First-principles data

* Ga₄CoMn₃Y₂ (P4̄m2, #115), on the lattice of Y2Mn3CoSi4: r2SCAN mean nearest-neighbour (NN) spacing 2.501 Å, ⟨d⟩ from the Ga site to its 5 NNs 2.387 Å
* InSH (P-6m2), on the lattice of ScSH: PBEsol mean nearest-neighbour (NN) spacing 2.216 Å, ⟨d⟩ from the In site to its 3 NNs 2.001 Å
* VTi₂Si₂ (P4/mbm, #127), on the lattice of Hf2VSi2: r2SCAN mean nearest-neighbour (NN) spacing 2.543 Å, ⟨d⟩ from the Ti site to its 6 NNs 2.714 Å
* Ni₂Co₄TaTi (Pmm2, #25), on the lattice of TiTaCo4Pt2: PBEsol mean nearest-neighbour (NN) spacing 2.581 Å, ⟨d⟩ from the Ni site to its 12 NNs 2.626 Å
* Ca2LaAsO6 (P21/c), on the lattice of Ca2LaSbO6: r2SCAN mean nearest-neighbour (NN) spacing 2.044 Å, ⟨d⟩ from the As site to its 6 NNs 1.890 Å
* RuCo4Al5 (Cmmm), -2.4% biaxial strain in the (001) plane, other dimensions held: r2SCAN mean nearest-neighbour (NN) spacing 2.408 Å, shortest bond length from Ru to its first coordination sphere 2.439 Å, longest Ru bond length in the first coordination shell 2.481 Å
* ordered MgSn₀.₅Si₀.₅N₂ (I4̄, #82), +2% uniaxial strain along [001], other dimensions held: PBEsol mean nearest-neighbour (NN) spacing 1.896 Å, shortest bond length from Mg to its first coordination sphere 2.090 Å, longest Mg bond length in the first coordination shell 2.128 Å
* ordered Ag₂Sn₀.₅Si₀.₅STe₂ (Cm, #8), +3.6% uniaxial strain along [010], other dimensions held: HSE06 mean nearest-neighbour (NN) spacing 2.522 Å, shortest bond length from Si to its first coordination sphere 2.191 Å, longest Si bond length in the first coordination shell 2.497 Å